Computed values

Formula & System & Theory & Remark & Initial mean ICOHP of intact Hf–O backbonds, surface Hf later bonded to 1 added Br [eV] & Post-modification mean ICOHP of surviving back bonds to O at surface Hf bonded to 1 added Br [eV] \\
\hline
HfO$_2$ (amorphous, initially bare) after 2-for-1 substitution of Br for O at 2.5 O sites per square nanometer & 1.20 nm² cell & r2SCAN+rVV10 & a rebuilt layer, which a real surface needn't reach; from a provisional projection; one patch of a glass that a learned potential made & -4.74 & -4.82 \\